DFT results

Crystal  Symmetry  Theory  Computed band gap [eV]
HfZrWSe6  P312  DFT-HSE06  0.00